Computed values

formula & symmetry & case & theory & result \\
\hline
WMo & Pmm2 & - & DFT (r2SCAN) & calculated bandgap energy 0.00 eV \\
ZrSiC$_{2}$ & P6$_{3}$mc & +1.5% (0001) biaxial strain & DFT (PBE) & harmonic mean of the directional hole effective masses 0.855 m_0; elastic strain energy 5.560 meV atom⁻¹; mean in-plane stress σ$_{∥}$ (positive = tensile) 4.358 GPa \\